| Formula | Symmetry | System | Method | Remark | Result |
|---|---|---|---|---|---|
| niobium nitride Nb4N5 | I4/m, #87 | - | MS1 | doubtful: it includes the strain energy of another functional's geometry | ΔH_f -1.05 eV per atom |
| titanium carbide Ti6C5 | C2/m, #12 | (110)-oriented surface, 13.1 Å film | DFT-HSE06 | doubtful: it includes the strain energy of another functional's geometry | E_surf 3.02 J/m2 |
| Mg7InCu2Ga2 intermetallic | I2_12_12_1, #24 | far pair | DFT-PBEsol | - | density of states within about 0.4 eV of the Fermi energy 0.365 states/eV per atom |
| TiFe2Al5 | I4/mmm | - | DFT-PBEsol | doubtful: it relaxed to a cell whose proportions differ from the given one's by over 8% | transverse sound velocity v_t of the polycrystalline aggregate 4.025 km/s; θ_D from elastic constants 557.6 K |
| cadmoselite (cadmium selenide) | - | Pd at the Cd position, 1 in 18 | DFT-r2SCAN | - | a 4.335 Å; unit cell dimension c 7.028 Å; average distance from the dopant site to its 4 nearest neighbors 2.534 Å; volume change per atom -0.947 % |
| Cd4S3Te | P-4m2, #115 | neutral Cd monovacancy (next to 2 S and 2 Te), 32-atom cell | DFT-r2SCAN | - | average outward relaxation of the first-neighbor shell around the defect -0.224 Å; maximum atomic displacement in the host lattice 0.332 Å |
| Pb5CdSe6 | C2/m | - | DFT-PBEsol | - | ΔH_f -0.52 eV per atom |
| UIrSn | P-62m | (10-10) surface, 18.9 Å film | DFT-PBEsol | - | work function 3.30 eV |